Computed values

Compound  Space group  Method  Result
SrZnFe(PO4)2  P-1, no. 2  r2SCAN+U  45 component of the elastic stiffness tensor in Voigt notation -1.2 GPa; 46 component of the elastic stiffness tensor in Voigt notation -1.9 GPa; 56 component of the elastic stiffness tensor in Voigt notation -6.5 GPa
Gd11Y5O24  C2, no. 5  r²SCAN  11 component of the elastic stiffness tensor in Voigt notation 228 GPa; 12 component of the elastic stiffness tensor in Voigt notation 109 GPa; 13 component of the elastic stiffness tensor in Voigt notation 92.0 GPa; 22 component of the elastic stiffness tensor in Voigt notation 210 GPa; 23 component of the elastic stiffness tensor in Voigt notation 110 GPa; 33 component of the elastic stiffness tensor in Voigt notation 229 GPa
calcium arsenate fluoride  P-1, no. 2  r²SCAN  44 component of the elastic stiffness tensor in Voigt notation 36.7 GPa; 55 component of the elastic stiffness tensor in Voigt notation 37.2 GPa; 66 component of the elastic stiffness tensor in Voigt notation 34.3 GPa; 14 component of the elastic stiffness tensor in Voigt notation -1.0 GPa; 15 component of the elastic stiffness tensor in Voigt notation 0.6 GPa; 16 component of the elastic stiffness tensor in Voigt notation 4.2 GPa
La3Pd4Zn4  Immm, no. 71  r²SCAN  44 component of the elastic stiffness tensor in Voigt notation 17.2 GPa; 55 component of the elastic stiffness tensor in Voigt notation 5.1 GPa; 66 component of the elastic stiffness tensor in Voigt notation 44.0 GPa
Pr6N3S4Br  Pnma, no. 62  r²SCAN  11 component of the elastic stiffness tensor in Voigt notation 108 GPa; 12 component of the elastic stiffness tensor in Voigt notation 58.8 GPa; 13 component of the elastic stiffness tensor in Voigt notation 42.9 GPa; 22 component of the elastic stiffness tensor in Voigt notation 140 GPa; 23 component of the elastic stiffness tensor in Voigt notation 51.7 GPa; 33 component of the elastic stiffness tensor in Voigt notation 139 GPa
La3Y3Al22  Cm  r²SCAN  11 component of the elastic stiffness tensor in Voigt notation 143 GPa; 12 component of the elastic stiffness tensor in Voigt notation 53.5 GPa; 13 component of the elastic stiffness tensor in Voigt notation 34.1 GPa; 22 component of the elastic stiffness tensor in Voigt notation 128 GPa; 23 component of the elastic stiffness tensor in Voigt notation 52.4 GPa; 33 component of the elastic stiffness tensor in Voigt notation 146 GPa
monoclinic arsenic triselenide  P2_1/c, no. 14  r2SCAN+rVV10  46 component of the elastic stiffness tensor in Voigt notation 2.1 GPa
Zr6CON2  R3  r²SCAN  15 component of the elastic stiffness tensor in Voigt notation -4.3 GPa
C3H5N5  P21/c  r2SCAN+rVV10  44 component of the elastic stiffness tensor in Voigt notation 13.7 GPa; 55 component of the elastic stiffness tensor in Voigt notation 3.7 GPa; 66 component of the elastic stiffness tensor in Voigt notation 2.9 GPa; 15 component of the elastic stiffness tensor in Voigt notation -1.0 GPa; 25 component of the elastic stiffness tensor in Voigt notation -0.4 GPa; 35 component of the elastic stiffness tensor in Voigt notation 8.6 GPa
La2ZnAl  Pmm2, no. 25  r²SCAN  11 component of the elastic stiffness tensor in Voigt notation 65.1 GPa; 12 component of the elastic stiffness tensor in Voigt notation 30.5 GPa; 13 component of the elastic stiffness tensor in Voigt notation 36.7 GPa; 22 component of the elastic stiffness tensor in Voigt notation 52.7 GPa; 23 component of the elastic stiffness tensor in Voigt notation 26.9 GPa; 33 component of the elastic stiffness tensor in Voigt notation 87.1 GPa
Ba3PdIn3  C2/m, no. 12  r²SCAN  44 component of the elastic stiffness tensor in Voigt notation 14.8 GPa; 55 component of the elastic stiffness tensor in Voigt notation 16.7 GPa; 66 component of the elastic stiffness tensor in Voigt notation 5.2 GPa; 15 component of the elastic stiffness tensor in Voigt notation 0.5 GPa; 25 component of the elastic stiffness tensor in Voigt notation 4.9 GPa; 35 component of the elastic stiffness tensor in Voigt notation -1.4 GPa
C10H18N8O14U  P-1, no. 2  r2SCAN+rVV10  44 component of the elastic stiffness tensor in Voigt notation 7.2 GPa; 55 component of the elastic stiffness tensor in Voigt notation 6.1 GPa; 66 component of the elastic stiffness tensor in Voigt notation 4.9 GPa; 14 component of the elastic stiffness tensor in Voigt notation 1.8 GPa; 15 component of the elastic stiffness tensor in Voigt notation 0.6 GPa; 16 component of the elastic stiffness tensor in Voigt notation 1.9 GPa